Calculations on Tl2Pt2O7 in Fd-3m with a search for surface states (r2SCAN) (remark: may differ on a face or cut of like energy; a learned potential puts a cut that couldn't be used 0.16 J/m² lower) yield a calculated in-gap extent of unoccupied surface states below the bulk CBM of 0.16 eV, a calculated band gap narrowing due to occupied surface states of 0.78 eV and a calculated total in-gap energy width of surface states of 0.94 eV.
Calculations on Ga2AgAsSe2 in I-4m2 with a search for surface states (r2SCAN+rVV10) yield a calculated in-gap extent of unoccupied surface states below the bulk CBM of 0.00 eV, a calculated band gap narrowing due to occupied surface states of 0.00 eV and a calculated total in-gap energy width of surface states of 0.00 eV.
Calculations on CuPt-ordered AlGaAs2 in R3m with a search for surface states (r2SCAN+rVV10) (remark: may differ on a face or cut of like energy) yield a calculated in-gap extent of unoccupied surface states below the bulk CBM of 0.18 eV, a calculated band gap narrowing due to occupied surface states of 0.00 eV and a calculated total in-gap energy width of surface states of 0.18 eV.
Calculations on Sn2ZnCdCu4S8 in P-42m with a search for surface states (r2SCAN) yield a calculated in-gap extent of unoccupied surface states below the bulk CBM of 0.00 eV, a calculated band gap narrowing due to occupied surface states of 0.00 eV and a calculated total in-gap energy width of surface states of 0.00 eV.
With a search for surface states (r2SCAN), we obtain for FeSbSe in P21/c (remark: may differ on a face or cut of like energy) a calculated in-gap extent of unoccupied surface states below the bulk CBM of 0.24 eV, a calculated band gap narrowing due to occupied surface states of 0.25 eV and a calculated total in-gap energy width of surface states of 0.49 eV.
With a search for surface states (r2SCAN+rVV10), we obtain for Ag3AsS4 in Pmn2_1 a calculated in-gap extent of unoccupied surface states below the bulk CBM of 0.00 eV, a calculated band gap narrowing due to occupied surface states of 0.13 eV and a calculated total in-gap energy width of surface states of 0.13 eV.
With a search for surface states (r2SCAN), we obtain for perovskite SnCaO3 (remark: may differ on a face or cut of like energy) a calculated in-gap extent of unoccupied surface states below the bulk CBM of 1.01 eV, a calculated band gap narrowing due to occupied surface states of 0.33 eV and a calculated total in-gap energy width of surface states of 1.34 eV.
Calculations on GaLa2N3 in C2/c with a search for surface states (r2SCAN) (remark: may differ on a face or cut of like energy) yield a calculated in-gap extent of unoccupied surface states below the bulk CBM of 0.87 eV, a calculated band gap narrowing due to occupied surface states of 0.21 eV and a calculated total in-gap energy width of surface states of 1.08 eV.
With a search for surface states (r2SCAN), we obtain for AlInP2 in P-4m2 (remark: may differ on a face or cut of like energy) a calculated in-gap extent of unoccupied surface states below the bulk CBM of 0.63 eV, a calculated band gap narrowing due to occupied surface states of 0.04 eV and a calculated total in-gap energy width of surface states of 0.67 eV.
With a search for surface states (r2SCAN+rVV10), we obtain for SrAg2GeS4 in I222 a calculated in-gap extent of unoccupied surface states below the bulk CBM of 0.00 eV, a calculated band gap narrowing due to occupied surface states of 0.00 eV and a calculated total in-gap energy width of surface states of 0.00 eV.
Calculations on V3GaO9 in P2_1/m with a search for surface states (r2SCAN) (remark: a learned potential puts a cut that couldn't be used 0.18 J/m² lower; the crystal distorts in a learned potential) yield a calculated in-gap extent of unoccupied surface states below the bulk CBM of 0.00 eV, a calculated band gap narrowing due to occupied surface states of 0.07 eV and a calculated total in-gap energy width of surface states of 0.07 eV.
With a search for surface states (r2SCAN), we obtain for Zn3MgO4 in Cm (remark: may differ on a face or cut of like energy) a calculated in-gap extent of unoccupied surface states below the bulk CBM of 0.00 eV, a calculated band gap narrowing due to occupied surface states of 0.22 eV and a calculated total in-gap energy width of surface states of 0.22 eV.
With a search for surface states (r2SCAN), we obtain for AlCdCuS3 in Cm a calculated in-gap extent of unoccupied surface states below the bulk CBM of 0.00 eV, a calculated band gap narrowing due to occupied surface states of 0.00 eV and a calculated total in-gap energy width of surface states of 0.00 eV.
Calculations on tetragonal AgTmTe2 with a search for surface states (r2SCAN+rVV10) (remark: 4f levels left out) yield a calculated in-gap extent of unoccupied surface states below the bulk CBM of 0.02 eV, a calculated band gap narrowing due to occupied surface states of 0.00 eV and a calculated total in-gap energy width of surface states of 0.02 eV.
Calculations on CuHo2Ge4O12 in P-1 with a search for surface states (r2SCAN+rVV10) (remark: may differ on a face or cut of like energy; 4f levels left out) yield a calculated in-gap extent of unoccupied surface states below the bulk CBM of 0.12 eV, a calculated band gap narrowing due to occupied surface states of 0.00 eV and a calculated total in-gap energy width of surface states of 0.12 eV.
With a search for surface states (r2SCAN), we obtain for PtGeS in Pca2_1 a calculated in-gap extent of unoccupied surface states below the bulk CBM of 0.14 eV, a calculated band gap narrowing due to occupied surface states of 0.23 eV and a calculated total in-gap energy width of surface states of 0.37 eV.
With a search for surface states (r2SCAN+rVV10), we obtain for TlPrS2 in R-3m (remark: 4f levels left out) a calculated in-gap extent of unoccupied surface states below the bulk CBM of 0.00 eV, a calculated band gap narrowing due to occupied surface states of 0.00 eV and a calculated total in-gap energy width of surface states of 0.00 eV.
Calculations on SbSiTe3 in R-3 with a search for surface states (r2SCAN+rVV10) yield a calculated in-gap extent of unoccupied surface states below the bulk CBM of 0.00 eV, a calculated band gap narrowing due to occupied surface states of 0.00 eV and a calculated total in-gap energy width of surface states of 0.00 eV.
With a search for surface states (r2SCAN), we obtain for Cu2ZnSiTe2S2 in C2 a calculated in-gap extent of unoccupied surface states below the bulk CBM of 0.00 eV, a calculated band gap narrowing due to occupied surface states of 0.00 eV and a calculated total in-gap energy width of surface states of 0.00 eV.
With a search for surface states (r2SCAN), we obtain for Sr3Ge2B6O16 in P-1 a calculated in-gap extent of unoccupied surface states below the bulk CBM of 0.00 eV, a calculated band gap narrowing due to occupied surface states of 0.49 eV and a calculated total in-gap energy width of surface states of 0.49 eV.
With a search for surface states (r2SCAN), we obtain for MgGa2SnN4 in I-42m (remark: may differ on a face or cut of like energy) a calculated in-gap extent of unoccupied surface states below the bulk CBM of 0.17 eV, a calculated band gap narrowing due to occupied surface states of 0.28 eV and a calculated total in-gap energy width of surface states of 0.45 eV.
Calculations on Ruddlesden-Popper TiSr2O4 with a search for surface states (r2SCAN) yield a calculated in-gap extent of unoccupied surface states below the bulk CBM of 0.11 eV, a calculated band gap narrowing due to occupied surface states of 0.00 eV and a calculated total in-gap energy width of surface states of 0.11 eV.
Calculations on HgCu2SiS4 in Pmn2_1 with a search for surface states (r2SCAN) (remark: may differ on a face or cut of like energy) yield a calculated in-gap extent of unoccupied surface states below the bulk CBM of 0.01 eV, a calculated band gap narrowing due to occupied surface states of 0.00 eV and a calculated total in-gap energy width of surface states of 0.01 eV.
With a search for surface states (r2SCAN), we obtain for CdP4 in P2_1/c a calculated in-gap extent of unoccupied surface states below the bulk CBM of 0.00 eV, a calculated band gap narrowing due to occupied surface states of 0.00 eV and a calculated total in-gap energy width of surface states of 0.00 eV.